DFT results

zinc(II) oxide, manganese-for-zinc substitution, charge +2, spin 3/2, about Cs symmetry, nucleus: Zn with 4 O at 1.93 to 2.15 Å, 3.27 Å from the atom with the most spin / r2SCAN on HSE06 geometries / ⁶⁷Zn electric quadrupole coupling e²qQ/h 30.7 MHz / Voronoi spin population of the atom 0.002 electrons